First-principles data

Q: What does transition-state theory on rev-vdW-DF2//r²SCAN+rVV10 give for the reaction O-WCl4* + SiH4 → O-WHCl3* + SiH3Cl (ligand swap with a co-reactant; following O-H* + WCl5 → O-WCl4* + HCl; the grafted W is bonded to one O and one OH of the surface) on hydroxylated α-cristobalite SiO2(101) with 4.9 single silanols per nm² (periodic surface cell, 1.63 nm²) (remark: not checked against measurements)?
A: The decadic logarithm of the rate per available site in 1/s, from the gas phase over the barrier, at 1 Torr and 100 °C is -5.2, the decadic logarithm of the rate per available site in 1/s, from the gas phase over the barrier, at 1 Torr and 200 °C is -3.3, the decadic logarithm of the rate per available site in 1/s, from the gas phase over the barrier, at 1 Torr and 300 °C is -2.1, the decadic logarithm of the rate per available site in 1/s, from the gas phase over the barrier, at 1 Torr and 400 °C is -1.3, the log10 k (s⁻¹) for barrier crossing from the adsorbed state, 100 °C is 0.8 and the log10 k (s⁻¹) for barrier crossing from the adsorbed state, 200 °C is 3.2.

Task: estimate the transition-state theory on r²SCAN+rVV10 result for the reaction H(g) + Cl* → HCl(g) (abstraction by a radical) at a surface Si atom on Cl-passivated Si(110) (periodic surface cell, 1.25 nm²) (remark: this method missed its lab check on barriers; includes the strain of a crowded layer).
Answer: decadic logarithm of the rate per available site in 1/s, from the gas phase over the barrier, at 1 Torr and 400 °C 5.1, decadic logarithm of the rate per available site in 1/s, from the gas phase over the barrier, at 1 Torr and 600 °C 5.3 and decadic logarithm of the rate per available site in 1/s, from the gas phase over the barrier, at 1 Torr and 800 °C 5.4

Task: estimate the transition-state theory on HSE06-D3(BJ)//r²SCAN+rVV10 with a CCSD(T) cluster correction result for the reaction SiH4(g) → SiH3* + H* (dissociative adsorption) at two bonded surface atoms (bare Ge and bare Ge) on otherwise H-passivated Si(110) surface (periodic surface cell, 1.25 nm²) (remark: r2SCAN+rVV10 missed its lab check on barriers).
Answer: decadic logarithm of the rate per available site in 1/s, from the gas phase over the barrier, at 1 Torr and 400 °C -1.3, decadic logarithm of the rate per available site in 1/s, from the gas phase over the barrier, at 1 Torr and 600 °C -0.3, decadic logarithm of the rate per available site in 1/s, from the gas phase over the barrier, at 1 Torr and 800 °C 0.3, decadic logarithm of the rate per available site in 1/s, from the gas phase over the barrier, at 1 Torr and 1000 °C 0.8, log10 k (s⁻¹) for barrier crossing from the adsorbed state, 400 °C 5.7 and log10 k (s⁻¹) for barrier crossing from the adsorbed state, 600 °C 7.0

Q: What does transition-state theory on RPBE//r²SCAN+rVV10 give for the reaction Si3H8(g) + H* → SiH3* + Si2H6(g) (exchange with a surface group; the molecule's Si atom gives one of its own H atoms to the leaving group, and takes the surface's) at a surface Ge atom on H-covered Ge(001)-2×1 (2.56 nm² cell) (remark: not checked against measurements; a higher saddle may lie on the way)?
A: The decadic logarithm of the rate per available site in 1/s, from the gas phase over the barrier, at 1 Torr and 300 °C is -16.7, the decadic logarithm of the rate per available site in 1/s, from the gas phase over the barrier, at 1 Torr and 400 °C is -14.1 and the decadic logarithm of the rate per available site in 1/s, from the gas phase over the barrier, at 1 Torr and 500 °C is -12.1.